Computed values

* tetragonal (P42/nmc) HfO2 with Gd on 6.25% of the cation sites and compensating vacancies on 1.56% of the O sites, clamped to the polar phase's (001) plane at +3% biaxial strain, in its own lowest orientation, one quasi-random Hf30Gd2O63 cell: r2SCAN+rVV10 (remark: the tetragonal cell is distorted, and is tetragonal only on average) average length of bonds to Gd 2.369 Å